Simulation summary

Q: What does PBEsol give for Ga5P4As (space group R3m) (+1.6% strain applied along the [1-100] axis)?
A: The lattice parameter a is 3.919 Å, the unit cell dimension c is 47.35 Å, the crystal density is 4.376 g/cm³, the average nearest-neighbor distance ⟨dNN⟩ is 2.363 Å, the minimum distance from Ga to its nearest neighbors is 2.352 Å and the longest Ga bond length in the first coordination shell is 2.444 Å.

Q: What does PBE give for Cu2NiPd2 (space group P4/mmm)?
A: The lattice parameter a is 3.027 Å and the unit cell dimension c is 14.36 Å.

Task: estimate the PBEsol result for Ba2La2MnO6 (space group I4/mmm).
Answer: lattice parameter a 3.779 Å, unit cell dimension c 25.30 Å, crystal density 6.464 g/cm³ and average nearest-neighbor distance ⟨dNN⟩ 2.262 Å

Q: What does PBEsol give for NbKO3 (space group Pm-3m)?
A: The lattice parameter a is 3.984 Å, the crystal density is 4.728 g/cm³, the average nearest-neighbor distance ⟨dNN⟩ is 2.157 Å, the minimum distance from K to its nearest neighbors is 2.817 Å and the longest K bond length in the first coordination shell is 2.817 Å.
In the lab, it shows a = 4.007 Å (perovskite, single lattice constant given, cubic cell implied) and a density of 4.634 g/cm³ (cubic perovskite, calculated from crystal structure).